Task: estimate the HSE06 result for cation-ordered rock-salt lithium orthoniobate.
Answer: heat of formation -2.5 eV atom⁻¹

Q: What does Eliashberg theory (on r²SCAN's linear response, with PBEsol's spin-orbit correction) give for MgHf₃N₄ [R3̄m, #166] (spin-orbit: if heavy)?
A: The superconducting critical temperature Tc (isotropic Migdal–Eliashberg, r2SCAN, with any spin–orbit coupling correction) is 10.6 K, the anisotropic Eliashberg Tc (r2SCAN, with any spin-orbit correction) is 11.5 K, the dimensionless e-ph coupling constant is 0.88, the ω_log is 21.7 meV, the γ (r2SCAN, with SOC correction if any) is 7.33 mJ/(mol K²) and the defect-free London length λL calculated with r2SCAN, including the spin-orbit correction if any is 54 nm.

Q: What does r2SCAN give for the KAg₃Al₂ (110) surface [Cmcm, #63] (another cut)?
A: The E_surf is 0.8 J/m².

Q: What does r²SCAN+U give for CrSnSbO₆ [P4₂nm, #102]?
A: The maximum local magnetic moment is 2.45 μ_B, the saturation magnetization is 0.00 T and the energy of the lowest non-ferromagnetic order relative to the ferromagnetic state is -1 meV per magnetic atom.